{"compound": "WMoO6", "space_group": "P4mm", "system": "neutral O vacancy (VO) (next to 1 Mo), 32-atom supercell", "method": "GGA-PBEsol", "remark": "doubtful", "net spin moment of the cell [μB]": 0.444, "largest spin moment on one atom [μB]": 0.152}
{"compound": "HfZrO4 (HZO)", "space_group": "P-4m2", "system": "F dopant on an O site (FO) (next to 2 Zr), 6.25% F-doped", "method": "GGA-PBE", "remark": "doubtful", "net spin moment of the cell [μB]": 0.969}
{"compound": "BaS2", "space_group": "C2/c", "system": "neutral Ba vacancy, 24-atom cell", "method": "RPBE", "net spin moment of the cell [μB]": 1.966, "largest spin moment on one atom [μB]": 0.125}
{"compound": "Li2TaNbO6", "space_group": "R3", "system": "neutral Nb vacancy (VNb), 40-atom supercell", "method": "GGA-PBE", "net spin moment of the cell [μB]": 5, "largest spin moment on one atom [μB]": 0.845}